Formula  Symmetry  System  Theory  Remark  Result  experiment
HoRuB2  Pnma  -  PBEsol+DMFT at 600 K with a fixed double counting, paramagnetic  4f levels left out; 4f moments left out  DMFT gap in the paramagnetic phase 0.0 eV; DFT+DMFT mass enhancement factor 1.10; Sommerfeld coefficient γ per formula unit from DMFT 6.6 mJ/(mol K²); DMFT instantaneous local magnetic moment 1.54 μ_B; long-time μ_loc (DMFT) 0.20 μ_B  -
TiInO3  Pbca, #61  -  r2SCAN+U  -  crystallographic density Dx 5.22 g/cc; E_hull (compound itself excluded from the hull) 35 meV per atom  -
Ag2SeO4  Fd-3m, #227  -  r2SCAN  -  formation energy per atom -0.51 eV/atom  Ag2SeO4 (Fddd): formation enthalpy -94.7 kcal/mol (298 K)
ordered Cs0.5Rb0.5Au  R-3m, #166  compare: mixture  RPBE  -  V_RPBE 55.33 Å3/atom; RPBE formation energy -0.420 eV/atom  -
LaF  I4/mmm, #139  -  r2SCAN  -  formation energy per atom -2.80 eV/atom  -
Sn5Fe3La2  P4/mnc, #128  -  r2SCAN  the magnetic order is undecided  maximum local magnetic moment 2.91 μ_B; μ_0M_s 0.29 T; abs((N_↑ − N_↓)/(N_↑ + N_↓)) at EF 8 %; FM stabilisation energy against the most favourable competing order -24 meV per magnetic atom  -
CaCN2  R-3m, #166  -  r2SCAN  -  formation energy per atom -1.02 eV/atom  formation enthalpy -83.8 kcal/mol (298 K)
Ga2Fe  I4/mmm, #139  -  r2SCAN  -  formation energy per atom 0.05 eV/atom  -
Mo5S16  P1, #1  -  r2SCAN+rVV10  -  magnetic moment per atom 0.00 Bohr magnetons per atom  -
Al4NiCe  Cmcm, #63  -  r2SCAN  -  magnetic moment per atom 0.00 Bohr magnetons per atom  -
Ni2SiO5  C2, #5  -  r2SCAN+U  -  formation energy per atom -1.78 eV/atom  -
Ti4Fe3CaO12  Im-3, #204  -  the RPA on a reaction (on r2SCAN's orbitals, with some energies from r2SCAN+U)  from its rivals  mean discharge potential against lithium with a lower cut-off of 1.5 V from the random-phase approximation (RPA) 2.24 V  -